tetragonal barium iridium germanide (BaIrGe) in No. 129, (100) face, 4.2 Å film by HISS+SOC -> WF 2.60 eV
tetragonal Y$_{2}$CoNiB$_{2}$N$_{2}$ in No. 115, neutral boron-on-nitrogen antisite (BN), 32-atom cell by r²SCAN+rVV10 -> density of states N(E) averaged over approximately E$_{F}$ ± 0.4 eV 0.267 states/eV per atom
rhombohedral hafnium nitride (Hf$_{3}$N) in No. 167, (10$\bar{1}$0) face, 8.0 Å film by PBEsol -> density of states N(E) averaged over approximately E$_{F}$ ± 0.2 eV 0.797 states/eV per atom
Ba2Pd6BAs in C2/m, neutral Pd vacancy, 30-atom cell, from the pure elements by HSE06 (remark: doubtful: it includes the strain energy of another functional's geometry) -> energy of formation 1.10 eV
monoclinic Y$_{4}$CNSe$_{2}$ in No. 10 by SOGGA -> density of states N(E) averaged over approximately E$_{F}$ ± 0.4 eV 0.251 states/eV per atom
orthorhombic NaAlPH in No. 36 by PBEsol -> cell volume per atom 17.2 Å3/atom
cubic potassium niobium ruthenium oxide (K$_{2}$NbRuO$_{6}$) in No. 225, neutral niobium vacancy (VNb), 40-atom cell, from the pure elements by PBEsol (remark: doubtful) -> energy of formation 10.14 eV
monoclinic barium strontium chromium oxide (BaSrCrO$_{4}$) in No. 11, (100) face, 11.1 Å film by HSE06 -> surface energy σ 0.63 J/m²
orthorhombic intermetallic Sc$_{2}$Cu$_{2}$Sn in No. 65, (100) face, 8.3 Å film by PBEsol -> WF 4.14 eV
monoclinic GeSi$_{4}$C$_{2}$ in No. 8, neutral interstitial hydrogen (H$_\text{i}$), 42-atom cell by OFR2 -> density of states N(E) averaged over approximately E$_{F}$ ± 0.4 eV 0.138 states/eV per atom
InAu2Sb in P4/mmm, (110) surface, 8.4 Å film by r2SCAN (remark: doubtful) -> WF 4.26 eV
In$_{2}$Ga$_{4}$Te$_{5}$Se, neutral selenium-on-tellurium antisite (SeTe) (site 5 of 5) in a sheet, 36-atom cell by HSEsol (remark: doubtful) -> IP 5.61 eV